With r²SCAN, we obtain for AgErS2 [I4_1md] a distance to the next valence band of 0.00 eV.
Calculations on C14H21NO4 [P-1] with r²SCAN+rVV10 yield a distance to the next valence band of 0.01 eV.
With r²SCAN+rVV10, we obtain for InCuSrTe3 [P2_1/m] a distance to the next valence band of 0.43 eV.
Calculations on CsYB4H16 [I4_1/a] with r²SCAN yield a distance to the next valence band of 0.00 eV.
With r²SCAN, we obtain for NbY3O7 [P-1] a distance to the next valence band of 0.01 eV.
Calculations on WLiO3 [C2/m] with r²SCAN+U yield a distance to the next valence band of 1.91 eV.
Calculations on C3H6N2O [I4_1/a] with r²SCAN+rVV10 yield a distance to the next valence band of 0.04 eV.
With r²SCAN, we obtain for ScOF [Pnma] a distance to the next valence band of 0.09 eV.
With r²SCAN, we obtain for OsCa2H6 [Fm-3m] a distance to the next valence band of 0.00 eV.
Calculations on In4CdAs4S [R3m] with r²SCAN+rVV10 yield a distance to the next valence band of 0.00 eV.
With r²SCAN+rVV10, we obtain for C5H7N3O4 [P-1] a distance to the next valence band of 0.00 eV.
Calculations on BiSr2Fr2Sb [P4mm] with r²SCAN+rVV10 yield a distance to the next valence band of 0.00 eV.
With r²SCAN+rVV10, we obtain for Ba2PCl [R-3m] a distance to the next valence band of 0.00 eV.
With r²SCAN+rVV10, we obtain for VPbNaO4 [P2_1/m] a distance to the next valence band of 0.00 eV.
With r²SCAN, we obtain for RhTaO4 [I41md] a distance to the next valence band of 0.45 eV.
Calculations on HfGaCuSe3 [Cmcm] with r²SCAN yield a distance to the next valence band of 0.00 eV.
Calculations on α-PbF2 [Pnma] with r²SCAN yield a distance to the next valence band of 0.16 eV.
Calculations on AuPO4 [C2/c] with r²SCAN yield a distance to the next valence band of 0.12 eV.
With r²SCAN, we obtain for Cu2BiLaO2Te2 [P4mm] a distance to the next valence band of 0.00 eV.
Calculations on Al5As2PSe3 [Pmm2] with r²SCAN yield a distance to the next valence band of 0.70 eV.
Calculations on AlSrIO6 [P-31c] with r²SCAN yield a distance to the next valence band of 0.00 eV.
With r²SCAN, we obtain for KHfO5As [C2/c] a distance to the next valence band of 0.20 eV.
With r²SCAN, we obtain for Ca3B2O6 [Pnnm] a distance to the next valence band of 0.00 eV.
With r²SCAN+rVV10, we obtain for CdK2GeSe4 [I-4] a distance to the next valence band of 0.63 eV.